{"formula": "tetragonal Ti₂TaNbC₄", "sg": "P4mm, #99", "case": "Sc atom occupying a Ti lattice site (Sc_Ti) (site 1 of 2), 1 in every 8 substituted", "xc": "r2SCAN meta-GGA", "DOS near EF (about ±0.4 eV) [states/eV per atom]": 0.251}
{"formula": "trigonal Ta₃CrAl₂C₂", "sg": "P3m1, #156", "case": "neutral Ta monovacancy (V_Ta) (site 2 of 3), 32-atom simulation cell", "xc": "optB88-vdW", "DOS near EF (about ±0.4 eV) [states/eV per atom]": 0.481}
{"formula": "tetragonal CrGaAl₂", "sg": "I4/mmm, #139", "case": "W atom occupying a Cr lattice site (W_Cr), 1 in every 8 substituted", "xc": "r2SCAN+rVV10", "DOS near EF (about ±0.4 eV) [states/eV per atom]": 0.279, "electron spin polarization in an energy window around EF [%]": -11.42, "cell spin magnetic moment [μ_B]": 1.034, "highest spin moment of any atom [μ_B]": 2.877}
{"formula": "rhombohedral Hf₂Ti₃Al₂C₃", "sg": "R3m, #160", "case": "neutral Ti monovacancy (V_Ti) (site 1 of 3), 40-atom simulation cell", "xc": "r2SCAN meta-GGA", "DOS near EF (about ±0.4 eV) [states/eV per atom]": 0.381}
{"formula": "TaSiTe", "sg": "P4/nmm", "case": "Br substituting for Te, 1 in 8", "xc": "rVV10", "DOS near EF (about ±0.4 eV) [states/eV per atom]": 0.483}
{"formula": "Y6Si2SbTe3", "sg": "P-1", "case": "neutral Si vacancy, 36-atom cell", "xc": "BEEF-vdW", "DOS near EF (about ±0.4 eV) [states/eV per atom]": 0.342}
{"formula": "W2B", "sg": "I4/mcm", "case": "Zr substituting for W, 1 in 16", "xc": "MVS", "DOS near EF (about ±0.4 eV) [states/eV per atom]": 0.446}
{"formula": "tetragonal YPd₂Si₂", "sg": "I4/mmm, #139", "case": "Pt atom occupying a Pd lattice site (Pt_Pd), 10% Pt-doped", "xc": "r2SCAN meta-GGA", "DOS near EF (about ±0.4 eV) [states/eV per atom]": 0.453}
{"formula": "orthorhombic Cu₇Ge", "sg": "Immm, #71", "xc": "GGA-PBEsol", "DOS near EF (about ±0.4 eV) [states/eV per atom]": 0.296}
{"formula": "orthorhombic AuCu₄Sn₃", "sg": "Pmm2, #25", "case": "Zn atom occupying an Au lattice site (Zn_Au), 1 in every 4 substituted", "xc": "r2SCAN meta-GGA", "DOS near EF (about ±0.4 eV) [states/eV per atom]": 0.368}
{"formula": "cubic HfAg₃S₄", "sg": "P-43m, #215", "case": "vanadium atom occupying a Hf lattice site, 1 in every 4 substituted", "xc": "r2SCAN+SOC", "DOS near EF (about ±0.4 eV) [states/eV per atom]": 0.574}
{"formula": "monoclinic Ti₅FeN₆", "sg": "C2/m, #12", "case": "neutral N monovacancy (V_N) (site 2 of 2), 36-atom simulation cell", "xc": "GGA-PBEsol", "remark": "not the ground state", "DOS near EF (about ±0.4 eV) [states/eV per atom]": 0.451, "electron spin polarization in an energy window around EF [%]": -4.82, "cell spin magnetic moment [μ_B]": 10.28, "highest spin moment of any atom [μ_B]": 2.962}
{"formula": "triclinic TiCrCo₁₀", "sg": "P1, #1", "xc": "GGA-PBEsol", "remark": "doubtful", "DOS near EF (about ±0.4 eV) [states/eV per atom]": 1.198, "electron spin polarization in an energy window around EF [%]": -15.79, "highest spin moment of any atom [μ_B]": 1.259, "mixing enthalpy with respect to Cm CrCo₅ and Cm TiCo₅ [meV atom⁻¹]": 1.088}
{"formula": "Al4Nb3C6", "sg": "R-3m", "case": "neutral Al-on-Nb antisite (site 1 of 2), 52-atom cell", "xc": "HSE06 hybrid DFT", "DOS near EF (about ±0.4 eV) [states/eV per atom]": 0.160}
{"formula": "tetragonal LuPd₂Si₂", "sg": "I4/mmm, #139", "case": "neutral Pd monovacancy (V_Pd), 25-atom simulation cell", "xc": "HISS", "DOS near EF (about ±0.4 eV) [states/eV per atom]": 0.352}
{"formula": "AlB2-type MgB2", "sg": "P6/mmm", "case": "Cu substituting for Mg, 6.25% Cu", "xc": "HSE06 hybrid DFT", "DOS near EF (about ±0.4 eV) [states/eV per atom]": 0.188}
{"formula": "Ni3C", "sg": "P6322", "case": "neutral C interstitial, 24-atom cell", "xc": "AM05", "DOS near EF (about ±0.4 eV) [states/eV per atom]": 0.539}
{"formula": "rhombohedral ScZr₄Se₈", "sg": "R-3m, #166", "case": "neutral antisite Zr on the Se sublattice (Zr_Se) (4-fold site), 26-atom simulation cell", "xc": "optB86b-vdW", "DOS near EF (about ±0.4 eV) [states/eV per atom]": 0.512}
{"formula": "monoclinic HfPt₄In", "sg": "P2₁/m, #11", "xc": "SOGGA11", "DOS near EF (about ±0.4 eV) [states/eV per atom]": 0.359}
{"formula": "hexagonal Sc₄GaN₃", "sg": "P6₃/mmc, #194", "case": "W atom occupying a Sc lattice site (W_Sc) (3-fold site), 12.5% W-doped", "xc": "r2SCAN meta-GGA", "DOS near EF (about ±0.4 eV) [states/eV per atom]": 0.281}
{"formula": "alpha-SnO", "sg": "P4/nmm", "case": "Y substituting for Sn, 1 in 16", "xc": "r2SCAN+D3(BJ)", "DOS near EF (about ±0.4 eV) [states/eV per atom]": 0.109}
{"formula": "monoclinic CoPtNiAl", "sg": "Cm, #8", "case": "Sn atom occupying an Al lattice site (Sn_Al), 1 in every 9 substituted", "xc": "r2SCAN meta-GGA", "DOS near EF (about ±0.4 eV) [states/eV per atom]": 0.776, "electron spin polarization in an energy window around EF [%]": -47.42, "cell spin magnetic moment [μ_B]": 21.94, "highest spin moment of any atom [μ_B]": 1.787}
{"formula": "tetragonal Ta₃W₂Fe", "sg": "P4/mmm, #123", "case": "Os atom occupying a Fe lattice site (Os_Fe), 1 in every 4 substituted", "xc": "r2SCAN meta-GGA", "DOS near EF (about ±0.4 eV) [states/eV per atom]": 0.625, "electron spin polarization in an energy window around EF [%]": 19.56, "cell spin magnetic moment [μ_B]": 2.753, "highest spin moment of any atom [μ_B]": 1.865}
{"formula": "trigonal Mg₃Y₃Au₂Cu", "sg": "P31m, #157", "case": "neutral antisite Cu on the Mg sublattice (Cu_Mg), 27-atom simulation cell", "xc": "HSE06 hybrid DFT", "DOS near EF (about ±0.4 eV) [states/eV per atom]": 0.647}
{"formula": "monoclinic Mg₃Y₄Ru₂", "sg": "P2/m, #10", "case": "neutral antisite Ru on the Mg sublattice (Ru_Mg) (10-fold site), 36-atom simulation cell", "xc": "GGA-PBEsol", "DOS near EF (about ±0.4 eV) [states/eV per atom]": 0.810}
{"formula": "Ba3Sc2O7", "sg": "I4/mmm", "xc": "r2SCAN meta-GGA", "remark": "doubtful: a missing or small moment may come from starting with too little spin, or none", "DOS near EF (about ±0.4 eV) [states/eV per atom]": 0.939}
{"formula": "tetragonal Ba₂MnZn₂As₂O₂", "sg": "I4/mmm, #139", "case": "neutral Zn monovacancy (V_Zn), 36-atom simulation cell", "xc": "GGA-PBEsol", "DOS near EF (about ±0.4 eV) [states/eV per atom]": 0.146, "electron spin polarization in an energy window around EF [%]": 43.62, "cell spin magnetic moment [μ_B]": 18.4, "highest spin moment of any atom [μ_B]": 3.816}
{"formula": "Pt5SSe4Te5", "sg": "P3m1", "xc": "optB88-vdW", "DOS near EF (about ±0.4 eV) [states/eV per atom]": 0.372}
{"formula": "FeNiGa2", "sg": "P4/mmm", "case": "Al substituting for Ga, 1 in 16", "xc": "HSE06 hybrid DFT", "DOS near EF (about ±0.4 eV) [states/eV per atom]": 0.174}
{"formula": "Si2Te3", "case": "sheet", "xc": "HSE06 hybrid DFT", "DOS near EF (about ±0.4 eV) [states/eV per atom]": 0.309}
{"formula": "Ir3Cu", "sg": "P4/mmm", "case": "neutral Cu vacancy, 32-atom cell", "xc": "mBEEF", "DOS near EF (about ±0.4 eV) [states/eV per atom]": 0.826}
{"formula": "Zr5N5O2", "sg": "C2/m", "case": "neutral N vacancy (4-fold site), 36-atom cell", "xc": "r2SCAN meta-GGA", "DOS near EF (about ±0.4 eV) [states/eV per atom]": 0.154}